{"compound": "Mn4O10Si", "space_group": "P4_2/m, tetragonal", "method": "r²SCAN+U", "V/N [Å³ per atom]": 9}
{"compound": "CsNiO2", "space_group": "Fd-3m, cubic", "method": "the RPA on the spins' coupling (on r²SCAN+U's orbitals)", "FM stabilisation energy in the random-phase approximation (RPA) [meV per magnetic atom]": -457, "exchange coupling J through a single anion (RPA) [meV]": -114.3}
{"compound": "Au2GaSi2", "space_group": "P-3m1, trigonal", "method": "r²SCAN", "formation enthalpy [eV/atom]": 0.0}
{"compound": "BiC3Pd5", "space_group": "Amm2, orthorhombic", "method": "r²SCAN", "ρ [g cm⁻³]": 10.33, "formation energy ΔEcp relative to the most competing phases [meV per atom]": 844, "cohesive energy [eV/atom]": 4.36, "N(EF) [per eV per atom]": 0.42}